Within HSE06, N_O in low-density a-InGaZnO4 (4.75 g/cm³) (O position, pre-defect bond distances (Å): 1.88 (Ga), 2.01 (Zn), 2.26 (In), 2.45 (In)) (remark: a learned potential made the glass; not checked against measurements, and a related check on crystals missed; a single hole may be bound too weakly; one site in one model) is found to have a transition level below conduction band (+1/0) of 0.42 eV, a transition level below conduction band (0/-1) of 1.13 eV, a transition level above valence band (+1/0) of 2.15 eV and a transition level above valence band (0/-1) of 1.44 eV.